formula; symmetry; functional; result
K2ThAu2Te4; C2/m; DFT-HSE06; calculated lowest direct band-gap energy E_dir 1.410 eV
Ni4Cu2Ag2InSn3; Imm2; MACE-MPA-0 (machine-learned potential); "highest Gamma-point phonon wavenumber of the calculated cell 232.9 cm⁻¹; energy of mixing ΔE_mix (reference states: Ni2CuAgIn2 and Ni2CuAgSn2, both in space group Amm2) -5.494 meV/atom"